## Hf4Ir3RhCo4Ga4 (P-43m)
r²SCAN results
DOS near E_F (about ±0.4 eV): 0.265 states/eV per atom
near-E_F spin polarization: 84.43 %
highest spin moment of any atom: 1.248 μB

## Ge6Si9Sb (P1), close pair
GGA-PBEsol results
remark: doubtful: the reference from which the result counts may be unsound
pair association energy (negative favors association): 0.328 eV